Calculated properties

RPBE gives in-plane Hf diffusion at the Cu(111)/TiN(111) coincidence interface (Ti-terminated TiN) (surface cell ratio 4:3, misorientation 30°, ε1 = -2.4% and ε2 = -2.4% in TiN) (remark: the same calculation in r2SCAN missed its lab check; an idealized interface) an energy of the segregated solute minus that at its most stable site in bulk Cu of -0.13 eV.
PBEsol gives Ru at the interface of a Σ13 (320)[001] symmetric tilt bicrystal of fcc Cu (boundary loaded with 1.45 solute atoms per nm²) (remark: the same calculation in r2SCAN missed its lab check) a segregation energy at the most stable site, relative to the most stable site in bulk Cu (negative = bound) of -0.16 eV.
RPBE gives Fe diffusion along the coincidence interface between Cu (111) and the (0001) face of β-Si3N4 (surface cell ratio 9:1, misorientation 0°, ε1 = -0.3% and ε2 = -0.3% in Si3N4) (remark: the same calculation in r2SCAN missed its lab check; an idealized interface) an energy of the segregated solute minus that at its most stable site in bulk Cu of -0.44 eV.
r²SCAN+rVV10 predicts that Mg diffusion along the coincidence interface of Cu(111) with two sheets of graphene (supercell with 12:13 surface unit cells, rotation angle 16.1°, in-plane strains in graphene of -1.5% and -1.5%) (remark: the same calculation in r2SCAN missed its lab check; an idealized interface) has an energy of the segregated solute minus that at its most stable site in bulk Cu of -0.54 eV.
r2SCAN gives Zn diffusion along the coincidence interface of Cu(111) with bcc Ta(110) (matched at 14:10 surface cells, rotated by 10.2°, Ta strained by 3.1% and -2.7%) (remark: this method missed its lab check; an idealized interface) an energy of the segregated solute minus that at its most stable site in bulk Cu of -0.06 eV.
PBEsol predicts that boundary diffusion of Ag along the commensurate (coincidence) Cu(111)/3C-SiC(111) interface, Si termination (surface cell ratio 13:9, misorientation 13.9°, ε1 = -1.4% and ε2 = -1.4% in SiC) (remark: the same calculation in r2SCAN missed its lab check; an idealized interface) has an energy of the segregated solute minus that at its most stable site in bulk Cu of -0.07 eV.
PBEsol gives Al diffusion along the coincidence interface of Cu(111) with Ru(0001) (13:12 interface supercell, azimuthal rotation 16.1°, misfit strain of -2.7% and -2.7% taken up by Ru) (remark: the same calculation in r2SCAN missed its lab check; an idealized interface) an energy of the segregated solute minus that at its most stable site in bulk Cu of -0.34 eV.